bare Cu(111) versus AlN(0001), with NH2 on three in four of the top Al atoms and NH3 on the rest, initial uptake of dichlorobis(cyclopentadienyl)hafnium with no inhibitor, p_precursor = 10 Pa by transition-state theory on optB88-vdW//r²SCAN+rVV10 (no better than guessing on published processes) (remark: r2SCAN+rVV10 missed its lab check on sticking probabilities; first steps on ideal surfaces, not a film's selectivity; the limits are for a further step that takes 1 s or no time; this approach missed its lab check on selectivity; uptake on AlN may be too high; uptake on Cu(111) may be too high) => lower bound on log10(r_uptake on Cu(111) / r_uptake on AlN) at 150 °C 8.2, lower bound on log10(r_uptake on Cu(111) / r_uptake on AlN) at 250 °C 4.0, lower bound on log10(r_uptake on Cu(111) / r_uptake on AlN) at 350 °C 3.0, upper bound of log_10(r_Cu(111)/r_AlN), r = uptake rate, at 150 °C 15.4, upper bound of log_10(r_Cu(111)/r_AlN), r = uptake rate, at 250 °C 12.1, upper bound of log_10(r_Cu(111)/r_AlN), r = uptake rate, at 350 °C 9.9